With r²SCAN, we obtain for HfFe4Pt intermetallic (#216) a net magnetization of 1.38 T and a spin polarization at EF of -70 %. Calculations on strontium copper plutonium selenide (SrCuPuSe3) (#63) with r2SCAN+rVV10 yield a net magnetization of 0.39 T. Calculations on titanium zinc oxide (Ti3Zn2O) (#213) with r²SCAN yield a net magnetization of 0.23 T and a spin polarization at EF of -35 %. Calculations on cobalt manganese iron nitride (CoMn2FeN4) (#82) with r²SCAN yield a net magnetization of 0.14 T and a spin polarization at EF of -100 %. Calculations on calcium plutonium telluride (Ca4PuTe5) (#139) with r2SCAN+rVV10 yield a net magnetization of 0.22 T and a spin polarization at EF of 68 %. With r²SCAN, we obtain for ScFeNiP2 (I-4m2) a net magnetization of 0.29 T and a spin polarization at EF of -2 %. Calculations on ScCoCu intermetallic (#74) with r²SCAN yield a net magnetization of 0.24 T and a spin polarization at EF of 9 %. Calculations on europium scandium oxide (Eu3Sc2O7) (#36) with r²SCAN yield a net magnetization of 0.45 T and a spin polarization at EF of 16 %.